DFT results

| Formula | Symmetry | Case | Theory | Remark | Result |
|---|---|---|---|---|---|
| clean C54-TiSi$_2$(001) | - | F atom (bonded to Ti of the surface; one of 3 alike) of reacted SF6 (split into F3S (on Si) and 3 × F (on Ti)), coverage 0.64 per nm² | PBEsol ΔSCF on r2SCAN+rVV10 geometries | not checked against measurements; the thin slab distorts; the surface is metastable, as it has a lower form; other products may be lower | core-level F 1s binding-energy shift (relative to F bonded to S in gaseous SF6, after adding the adsorbate-free surface's work function) -7.06 eV |
| magnesium oxide | Fm-3m | complex of a fluorine-for-oxygen substitution and a vacant oxygen site ($\mathrm{F_{O}}$–$\mathrm{Va_{O}}$), charge +1, atom: F with 6 Mg at 2.16 to 2.25 Å, part of the defect | HSE06 ΔSCF on r2SCAN geometries | such values missed their lab check, which had only other elements | core-level F 1s binding-energy shift (relative to F on O's site at charge +1) -0.25 eV |
| hydroxyl-covered monoclinic HfO$_2$(-111) with OH densities of 2.3 nm⁻² (terminal) and 2.3 nm⁻² (bridging) | - | F atom (bonded to C; one of 2 alike) of intact adsorbed CHF3, coverage 0.76 per nm² | PBEsol ΔSCF on r2SCAN+rVV10 geometries | not checked against measurements | core-level F 1s binding-energy shift (relative to F bonded to C in gaseous CHF3) -0.90 eV |
| hydroxylated α-Al2O3(0001), with 15.3 bridging OH per nm² | - | F atom (bonded to Zr) of intact adsorbed ZrF4, coverage 0.73 per nm² | HSE06 ΔSCF on r2SCAN+rVV10 geometries | not checked against measurements | core-level F 1s binding-energy shift (relative to F bonded to Zr in gaseous ZrF4) -4.84 eV |
| bare Si(100), with buckled dimers (p(2×2)) | - | F atom (in F3S; bonded to S; F-S 1.61 Å) of reacted SF6 (split into F3S (on Si) and 3 × F (on Si)), coverage 0.85 per nm² | HSE06 ΔSCF on r2SCAN+rVV10 geometries | not checked against measurements; other products may be lower; less sure, as electrons probably drifted into a level that the hole pulls down | core-level F 1s binding-energy shift (relative to F bonded to S in gaseous SF6) -3.59 eV |
| clean Mo(110) | - | F atom (bonded to 3 Mo of the surface) of the adsorbed product of the step WF5* → WF4* + F* (earlier: WF6 dissociates at its bond to F), coverage 0.89 per nm² | PBEsol ΔSCF on r2SCAN+rVV10 geometries | not checked against measurements; the product may have lower forms | core-level F 1s binding-energy shift (relative to F bonded to W in gaseous WF6, after adding the adsorbate-free surface's work function) -3.87 eV |
| clean Rh(111) | - | F atom (bonded to C; one of 2 alike) of intact adsorbed CF2, coverage 1.01 per nm² | r2SCAN ΔSCF on r2SCAN+rVV10 geometries | not checked against measurements | core-level F 1s binding-energy shift (relative to F bonded to C in gaseous CF2, after adding the adsorbate-free surface's work function) -4.86 eV; initial-state part of the F 1s shift (relative to F bonded to C in gaseous CF2, after adding the adsorbate-free surface's work function) -1.12 eV; final-state (screening) part of the F 1s shift (relative to F bonded to C in gaseous CF2, after adding the adsorbate-free surface's work function) -3.74 eV |
| NiSi(010) (clean surface, Pnma indexing, b = shortest axis) | - | F atom (in CF; bonded to C) of reacted CF2 (split into CF (on Ni and Si) and F (on Si)), coverage 0.89 per nm² | PBEsol ΔSCF on r2SCAN+rVV10 geometries | not checked against measurements; the thin slab distorts; the surface is metastable, as it has a lower form; other products may be lower | core-level F 1s binding-energy shift (relative to F bonded to C in gaseous CF2, after adding the adsorbate-free surface's work function) -5.61 eV |